Calculated properties

| Formula | System | Theory | Remark | E<sub>ads</sub> (negative for stable adsorption) [eV] |
|---|---|---|---|---|
| HF adsorbed on α-cristobalite SiO2(101) with 4.9 F per nm² | coverage 0.61 per nm², intact | RPA+rSE@PBEsol//r2SCAN+rVV10 | not checked against measurements | -0.23 |